With r2SCAN, we obtain for NbScC<sub>2</sub> (space group R-3m, No. 166) an α<sub>sol</sub> (flat surface) of 50 %, a quasi-static Q<sub>LSPR</sub> (−ε<sub>1</sub>/ε<sub>2</sub>) at 633 nm of 0.00, a R at 633 nm of 48 %, a luminous transmittance in daylight (10 nm film) of 29 %, a reflectance difference between polarizations at 633 nm of 6 points and a median-to-maximum ratio of the plasma frequencies along the three principal axes of 1.
With r2SCAN, we obtain for Fe<sub>3</sub>Sc<sub>2</sub>Si<sub>5</sub> (space group P4/mnc, No. 128) an α<sub>sol</sub> (flat surface) of 51 %, a quasi-static Q<sub>LSPR</sub> (−ε<sub>1</sub>/ε<sub>2</sub>) at 633 nm of 0.00, a R at 633 nm of 48 %, a reflectance difference between polarizations at 633 nm of 4 points and a median-to-maximum ratio of the plasma frequencies along the three principal axes of 0.50.
Calculations on AuMg<sub>2</sub>Li (space group F-43m, No. 216) with r2SCAN yield an α<sub>sol</sub> (flat surface) of 23 %, a quasi-static Q<sub>LSPR</sub> (−ε<sub>1</sub>/ε<sub>2</sub>) at 633 nm of 0.76, a R at 633 nm of 66 %, a luminous transmittance in daylight (10 nm film) of 28 %, a reflectance difference between polarizations at 633 nm of 0 points and a median-to-maximum ratio of the plasma frequencies along the three principal axes of 1.
With r2SCAN, we obtain for Ca5Au3 (space group I4/mcm) an α<sub>sol</sub> (flat surface) of 30 %, a quasi-static Q<sub>LSPR</sub> (−ε<sub>1</sub>/ε<sub>2</sub>) at 633 nm of 1.06, a R at 633 nm of 71 %, a luminous transmittance in daylight (10 nm film) of 44 %, a reflectance difference between polarizations at 633 nm of 5 points and a median-to-maximum ratio of the plasma frequencies along the three principal axes of 1.
Calculations on Mo<sub>6</sub>HgS<sub>8</sub> (space group R-3, No. 148) with r2SCAN yield an α<sub>sol</sub> (flat surface) of 58 %, a luminous transmittance in daylight (200 nm film) of 0.0 %, a median-to-maximum ratio of the plasma frequencies along the three principal axes of 0.97, a R at 555 nm of 41 %, a quasi-static Q<sub>LSPR</sub> (−ε<sub>1</sub>/ε<sub>2</sub>) at 555 nm of 0.00 and a reflectance difference between polarizations at 555 nm of 12 points.
With r2SCAN, we obtain for Ga<sub>6</sub>PtPd<sub>2</sub> (space group P-3m1, No. 164) an α<sub>sol</sub> (flat surface) of 22 %, a quasi-static Q<sub>LSPR</sub> (−ε<sub>1</sub>/ε<sub>2</sub>) at 633 nm of 2.01, a R at 633 nm of 80 %, a luminous transmittance in daylight (10 nm film) of 44 %, a reflectance difference between polarizations at 633 nm of 0 points and a median-to-maximum ratio of the plasma frequencies along the three principal axes of 1.
With r2SCAN, we obtain for CsBaSn4 (space group F-43m) an α<sub>sol</sub> (flat surface) of 25 %, a quasi-static Q<sub>LSPR</sub> (−ε<sub>1</sub>/ε<sub>2</sub>) at 555 nm of 0.99, a R at 555 nm of 63 %, a luminous transmittance in daylight (10 nm film) of 46 %, a reflectance difference between polarizations at 555 nm of 0 points and a median-to-maximum ratio of the plasma frequencies along the three principal axes of 1.
Calculations on Ni<sub>5</sub>TiKTe<sub>2</sub> (space group P4/mmm, No. 123) with r²SCAN+rVV10 yield an α<sub>sol</sub> (flat surface) of 51 %, a quasi-static Q<sub>LSPR</sub> (−ε<sub>1</sub>/ε<sub>2</sub>) at 1064 nm of 0.00, a R at 1064 nm of 44 %, a luminous transmittance in daylight (10 nm film) of 31 % and a reflectance difference between polarizations at 1064 nm of 2 points.
With r2SCAN, we obtain for ScNbB4 (space group P6/mmm) an α<sub>sol</sub> (flat surface) of 44 %, a quasi-static Q<sub>LSPR</sub> (−ε<sub>1</sub>/ε<sub>2</sub>) at 800 nm of 0.00, a R at 800 nm of 56 % and a luminous transmittance in daylight (10 nm film) of 21 %.
Calculations on VMo2SiC (space group Cmcm) with r2SCAN yield an α<sub>sol</sub> (flat surface) of 39 %, a quasi-static Q<sub>LSPR</sub> (−ε<sub>1</sub>/ε<sub>2</sub>) at 450 nm of 0.24, a R at 450 nm of 57 % and a reflectance difference between polarizations at 450 nm of 6 points.
With r2SCAN, we obtain for Pb<sub>2</sub>Cd<sub>2</sub>Ba (space group I4/mmm, No. 139) an α<sub>sol</sub> (flat surface) of 43 %, a quasi-static Q<sub>LSPR</sub> (−ε<sub>1</sub>/ε<sub>2</sub>) at 532 nm of 0.20, a R at 532 nm of 57 %, a luminous transmittance in daylight (10 nm film) of 21 % and a reflectance difference between polarizations at 532 nm of 14 points.
Calculations on Li9Hg (space group R-3m) with r2SCAN yield an α<sub>sol</sub> (flat surface) of 10 %, a quasi-static Q<sub>LSPR</sub> (−ε<sub>1</sub>/ε<sub>2</sub>) at 555 nm of 6.47, a R at 555 nm of 91 %, a luminous transmittance in daylight (10 nm film) of 65 %, a reflectance difference between polarizations at 555 nm of 2 points and a median-to-maximum ratio of the plasma frequencies along the three principal axes of 1.
Calculations on LiPdGa2 (space group Fm-3m) with r2SCAN yield an α<sub>sol</sub> (flat surface) of 32 %, a quasi-static Q<sub>LSPR</sub> (−ε<sub>1</sub>/ε<sub>2</sub>) at 633 nm of 0.15, a R at 633 nm of 52 %, a luminous transmittance in daylight (10 nm film) of 24 %, a reflectance difference between polarizations at 633 nm of 0 points and a median-to-maximum ratio of the plasma frequencies along the three principal axes of 1.
Calculations on ordered AuGa<sub>0.5</sub>Al<sub>1.5</sub> (space group I-42d, No. 122) with r2SCAN yield an α<sub>sol</sub> (flat surface) of 30 %, a quasi-static Q<sub>LSPR</sub> (−ε<sub>1</sub>/ε<sub>2</sub>) at 633 nm of 1.01, a R at 633 nm of 59 %, a luminous transmittance in daylight (10 nm film) of 56 %, a reflectance difference between polarizations at 633 nm of 2 points and a median-to-maximum ratio of the plasma frequencies along the three principal axes of 0.96.
Calculations on BaAlGe (space group P-6m2) with r2SCAN yield an α<sub>sol</sub> (flat surface) of 60 %, a quasi-static Q<sub>LSPR</sub> (−ε<sub>1</sub>/ε<sub>2</sub>) at 633 nm of 0.00, a R at 633 nm of 40 %, a luminous transmittance in daylight (10 nm film) of 32 % and a reflectance difference between polarizations at 633 nm of 16 points.
With r²SCAN+rVV10, we obtain for Nb<sub>2</sub>CS<sub>2</sub> (space group R-3m, No. 166) an α<sub>sol</sub> (flat surface) of 54 %, a quasi-static Q<sub>LSPR</sub> (−ε<sub>1</sub>/ε<sub>2</sub>) at 633 nm of 0.00 and a R at 633 nm of 31 %.